PET-OMat-S (machine-learned potential) gives spinel CdIn2O4 (space group Fd-3m) (+1.5% biaxial strain in the (110) plane) a strain energy of 4.040 meV/atom and a mean in-plane stress σ_∥ (positive = tensile) of 2.966 GPa.